| Formula | Symmetry | System | Method | Remark | Result | lab value |
|---|---|---|---|---|---|---|
| Y-Ir-Ga compound YIrGa₅ | P4/mmm, tetragonal | - | MS2 | - | cell volume per atom 17.8 A^3/atom | - |
| FrBe2BO3F2 | R32 | - | HSE | - | theoretical direct gap E_g,dir 7.335 eV | - |
| PbGe2S6 | Fdd2 | - | r²SCAN | doubtful | conduction-band effective mass 1.21 m_e | - |
| YTiNO2 | I212121 | - | rVV10 | - | cell volume per atom 11.9 A^3/atom | - |
| InGaBP₃ | Imm2, orthorhombic | - | optB88-vdW | - | conduction-band effective mass 0.35 m_e | - |
| NiAs-type MgSe | P6₃/mmc, hexagonal | ε_biax = -1.5% in the (0001) plane | MS0 | - | cell volume per atom 20.0 A^3/atom | - |
| t-Se | - | ε_[0001] = +2%, uniaxial | rVV10 | - | theoretical electronic band gap 0.36 eV | unstrained Se (hexagonal, P3121): band gap 1.74 eV (300 K, direct) |
| Au-Ag compound AuAg | P-6m2, hexagonal | - | PET-OMAD-S (machine-learned potential) | - | cell volume per atom 16.8 A^3/atom | - |
| Y₂Pt₂Te (yttrium platinum telluride) | P-6m2, hexagonal | - | PET-OMat-S (machine-learned potential) | - | cell volume per atom 25.7 A^3/atom | - |
| KCd₂InSe₄ (potassium cadmium indium selenide) | I-42m, tetragonal | - | r²SCAN | - | min. optical phonon freq. at Γ (imag. as negative) 40.81 cm^-1 | - |
| ordered In₀.₃₇₅Ga₀.₆₂₅Sb | I-4m2, tetragonal | - | HSE | - | theoretical electronic band gap 0.37 eV | - |
| MgZrPtAg | F-43m | - | LDA | - | ΔE_f -0.61 eV per atom | - |